{"compound": "TlCuFe₂S₄", "space_group": "Fmm2, no. 42", "method": "HSE06+D3", "largest atom-resolved magnetic moment [μ_B]": 3.63, "net magnetization [T]": 0.00, "energy change from FM to the most stable non-FM ordering [meV per magnetic atom]": -326}